Simulation summary

Ba3HfMn2O9 (P-3m1, no. 164) by TASK → total magnetic moment per atom 0.00 μB per atom